Calculated properties

tetragonal Ba₂ZrPbO₆ (P4/mmm), -3% [001] uniaxial strain / PBEsol / ΔE vs. the undeformed cell 11.65 meV/atom / uniaxial stress σ (positive in tension) -8.319 GPa